Calculated properties

* ordered In0.25Al0.75P in P-43m, cubic, Al-site K, chemically ordered alloy: DD-RSH-CAM (remark: this charge state isn't settled) distance from the K atom to its nearest neighbour, P (charge -2) 2.84 Å, displacement of the K atom from the lattice site (charge -2) 0.49 Å